HSE06 at r2SCAN's lattice predicts that Al-site Si in wurtzite AlN (P63mc, #186) (trigonal C_3v center, charge q = +1) has a mean separation of the defect's silicon atom from 4 neighbouring nitrogen atoms of 1.776 Å.